With r2SCAN+rVV10, we obtain for Cs1 Pd1 Te1 (C2/m) an avg. Bader charge (Cs) of 0.75 e, an avg. Bader charge (Pd) of -0.27 e and an avg. Bader charge (Te) of -0.48 e. With r²SCAN, we obtain for Mg3 Mn1 Rh3 (R$\bar{3}$m) an avg. Bader charge (Mg) of 1.55 e, an avg. Bader charge (Mn) of 0.62 e and an avg. Bader charge (Rh) of -1.76 e. Calculations on Hf1 In2 (Cmmm) with r²SCAN yield an avg. Bader charge (Hf) of 1.04 e and an avg. Bader charge (In) of -0.52 e. With r²SCAN, we obtain for N2 Si1 Zn1 (I$\bar{4}$2d) an avg. Bader charge (Zn) of 1.13 e, an avg. Bader charge (Si) of 3.17 e and an avg. Bader charge (N) of -2.15 e. Calculations on Pr3Ni6Si2 (Im-3m) with r²SCAN yield an avg. Bader charge (Pr) of 1.25 e, an avg. Bader charge (Ni) of -0.44 e and an avg. Bader charge (Si) of -0.51 e. Calculations on B20 OsSi with r²SCAN yield an avg. Bader charge (Os) of -1.28 e and an avg. Bader charge (Si) of 1.28 e. Calculations on H1 Pu1 Se1 (P$\bar{6}$m2) with r²SCAN yield an avg. Bader charge (Pu) of 1.71 e, an avg. Bader charge (H) of -0.57 e and an avg. Bader charge (Se) of -1.14 e. With r2SCAN+U, we obtain for CaFe(SO4)2 (C2/m) an avg. Bader charge (Ca) of 1.71 e, an avg. Bader charge (Fe) of 1.62 e, an avg. Bader charge (S) of 4.12 e and an avg. Bader charge (O) of -1.44 e. With r²SCAN, we obtain for Mg1 Ni1 Sc1 (I4mm) an avg. Bader charge (Sc) of 1.31 e, an avg. Bader charge (Mg) of 1.11 e and an avg. Bader charge (Ni) of -2.42 e. Calculations on C$_8$H$_6$N$_2$O$_2$ (P$\bar{1}$) with r2SCAN+rVV10 yield an avg. Bader charge (C) of 0.44 e, an avg. Bader charge (H) of 0.26 e, an avg. Bader charge (O) of -1.20 e and an avg. Bader charge (N) of -1.31 e. With r2SCAN+U, we obtain for Rb2NaNiF6 (I4/mmm) an avg. Bader charge (Rb) of 0.91 e, an avg. Bader charge (Na) of 0.91 e, an avg. Bader charge (Ni) of 1.74 e and an avg. Bader charge (F) of -0.74 e. With r²SCAN, we obtain for Bi2 O6 Se1 (Ccce) an avg. Bader charge (Bi) of 2.05 e, an avg. Bader charge (Se) of 2.96 e and an avg. Bader charge (O) of -1.18 e.